Formula & Space group & Method & Result \\
\hline
Ca6Rh2Pt & Immm, #71 & r2SCAN meta-GGA & smallest rhodium–rhodium separation d_min 2.60 Å; closest Ca–Rh contact distance 2.83 Å; closest Rh–Pt contact distance 2.95 Å; closest Ca–Pt contact distance 3.11 Å \\
LaMnRuGe2 & I-4m2 & r2SCAN meta-GGA & compression modulus 109 GPa \\
Ni7InP2 & I4/mmm, #139 & r2SCAN meta-GGA & Drude plasma energy ħΩ_p 4.07 eV; v_F,rms 3.59 ×10⁵ m/s; ρ_0 × λ 13.0 ×10⁻¹⁶ Ω m²; minimum plasma frequency 4.00 eV; largest principal plasma frequency 4.10 eV; resistivity scaling figure of merit ρλ for the best axis 12.1 ×10⁻¹⁶ Ω m² \\
Sc4Rh3Pd & P4/mmm, #123 & r2SCAN meta-GGA & modulus of elasticity in shear 51.0 GPa; E-modulus 137 GPa; negative ratio of transverse to axial strain 0.34; theoretical density 7.32 g/cc; incompressibility K 142 GPa; A^U 0.29 \\
ordered Ta0.75Nb0.25Mo2 & Immm, #71 & r2SCAN meta-GGA & Ta 5d PDOS per atom integrated over occupied states 3.9; E_F-referenced center of mass of the occupied Ta 5d partial DOS -2.41 eV; Nb 4d PDOS per atom integrated over occupied states 4.1; E_F-referenced center of mass of the occupied Nb 4d partial DOS -2.39 eV; Mo 4d PDOS per atom integrated over occupied states 5.2; E_F-referenced center of mass of the occupied Mo 4d partial DOS -2.46 eV \\
Sc2V4Si5 & Ibam, #72 & r2SCAN meta-GGA & Drude plasma energy ħΩ_p 1.02 eV; v_F,rms 1.84 ×10⁵ m/s; ρ_0 × λ 95.8 ×10⁻¹⁶ Ω m²; minimum plasma frequency 0.57 eV; largest principal plasma frequency 1.31 eV; resistivity scaling figure of merit ρλ for the best axis 61.7 ×10⁻¹⁶ Ω m² \\
Tl2SeOF4 & Cmcm, #63 & r2SCAN+rVV10 & V_zz(Se) -50.2 ×10²¹ V/m²; selenium electric field gradient (EFG) asymmetry parameter 0.00; V_zz(O) 14.8 ×10²¹ V/m²; oxygen electric field gradient (EFG) asymmetry parameter 0.01; abs(C_Q) for O 9.19 MHz; highest NQR transition frequency for O 2.76 MHz \\
CaMg9Al3 & C2/m, #12 & r2SCAN meta-GGA & average atomic basin volume of calcium from Bader analysis 17.1 Å3; average atomic basin volume of magnesium from Bader analysis 12.2 Å3; average atomic basin volume of aluminum from Bader analysis 51.8 Å3 \\